When CaCu2O4 [Pmna, orthorhombic] is calculated with PBEsol, the bulk modulus B_0 is 85 GPa.
We ran HSE06 on a Ti_Sc center in F4InSc [P-1, triclinic] (1 in 6) and found that its computed widest gap in the density of states around E_F is 3.311 eV, its computed electronic gap between occupied and empty levels is 3.311 eV, its total spin magnetic moment of the cell is 1 Bohr magnetons and its max. atomic spin moment m_s is 0.768 Bohr magnetons.
When a Cu_Au center in AuLaSi [P6_3/mmc, hexagonal] (25% Cu) is calculated with LDA, the mean density of states in a window of roughly ±0.4 eV centred on E_F is 0.613 states/eV per atom.
We ran PBEsol+D3 on a neutral H_i center in rock-salt SSr (32-atom cell, S-rich) (remark: doubtful: it includes the strain energy of another functional's geometry) and found that its defect formation enthalpy ΔH_f is 1.56 eV.
When the (010) surface of BaScAuS3 [P21/m] (3.9 Å film) is calculated with HSE06, the computed band gap is 3.67 eV.
When La2Au4Ag3 [Fmmm] is calculated with BEEF-vdW, the mean density of states in a window of roughly ±0.2 eV centred on E_F is 0.540 states/eV per atom.
We ran HSE06 on Ho2O2Sb [I4/mmm, tetragonal] and found that its net magnetization is 1.56 μB/atom.
When a (010) slab of CaGa2Sr (about 8 Å thick (on the ordered crystal's own axes), with Ba for the outermost Ca) is calculated with TM, the mean density of states in a window of roughly ±0.2 eV centred on E_F is 0.844 states/eV per atom.
We ran r2SCAN on AlCo2IrY2 [C2/m, monoclinic] and found that its crystallographic density D_x is 8.646 g/cm³, its ⟨d_NN⟩ is 2.631 Å, its unit-cell edge length a is 8.425 Å, its b-axis length is 5.322 Å, its c lattice constant is 5.096 Å and its lattice angle β of the conventional cell is 120.1 deg.
We ran HISS on Cl2F2Fr2Hg(001) surface [I4/mmm, tetragonal] (8.0 Å film) and found that its electron affinity χ is 2.21 eV.
We ran r2SCAN on a neutral V_Si center (next to 2 C) in CGeSi [Cm, monoclinic] (36-atom cell) and found that its displacement d_max of the most displaced host atom is 0.387 Å.
When the (010) surface of Bi2AsS2 [C2/m] (4.0 Å film) is calculated with PET-OMat-S (machine-learned potential), the E_surf is 0.30 J/m2.
When a Ga_Si center (site 3 of 4) in N4Si2Sn [Pm, monoclinic] (1 in 8) is calculated with r2SCAN, the unit-cell edge length a is 7.852 Å, the b-axis length is 3.091 Å, the c lattice constant is 8.065 Å, the mean dopant-site bond length (CN = 4) is 1.877 Å and the per-atom volume change ΔV/V_0 is 1.783 %.
We ran MACE-MPA-0+D3(BJ) (machine-learned potential) on Ba2Sr2SO3 [I4/mmm] and found that its highest zone-center phonon frequency of the computed cell is 325.4 cm-1.
We ran r²SCAN+rVV10 on CrS4Se2W2 [P3m1, trigonal] and found that its computed widest gap in the density of states around E_F is 0.682 eV and its computed electronic gap between occupied and empty levels is 0.682 eV.
When a neutral Li_i center in AlAs4Ga2In [I-42m, tetragonal] (32-atom cell, from the pure elements) is calculated with PBEsol, the defect formation enthalpy ΔH_f is 0.02 eV.